Calculated properties

With HSE, we obtain for C5FeSe5 in C2/c (remark: doubtful: it includes the strain energy of another functional's geometry) an E_form of 1.1 eV per atom.
With HSE, we obtain for orthorhombic Cs2Na2ZrSe4 in C222 an E_form of -1.4 eV per atom.